Simulation summary

clean ruthenium (0001) surface, reaction Si(OH)(OtBu)3 → C12H27O4Si* + H* (by O-H scission; Si(OH)(OtBu)3 = tris(tert-butoxy)(hydroxy)silane) at a full inhibitor layer of butanethiol (bound by BuSH → C4H9S* + ½ H2; 5.7 per nm²), less one molecule per cell,, surface cell area 1.57 nm², p = 10 Pa / transition-state theory on rev-vdW-DF2//r²SCAN+rVV10 (remark: not checked against measurements; a structure isn't fully relaxed; a surface atom is drawn up, over an unknown barrier; from a constrained structure, not a true saddle; the final products' energy is unknown; the inhibitors move aside, over an unknown barrier; with estimated vibrations) / log10 of the net rate per site in s⁻¹ at 150 °C, for this reaction in the absence of competing ones: -69.6 / log10 of the net rate per site in s⁻¹ at 250 °C, for this reaction in the absence of competing ones: -56.7 / log10 of the net rate per site in s⁻¹ at 350 °C, for this reaction in the absence of competing ones: -48.0